[LDA] In₆P₂As₃Sb (P2/m), (110) facet, 6.9 Å slab: N(E) within ~0.2 eV of EF = 0.345 states/eV per atom
[PBEsol+SOC] Sc₄FeCo₃ (I4/mmm), (100) facet, 4.3 Å slab: N(E) within ~0.2 eV of EF = 1.268 states/eV per atom, max. atomic spin moment ms = 2.110 μB, maximum absolute local orbital moment = 0.070 μB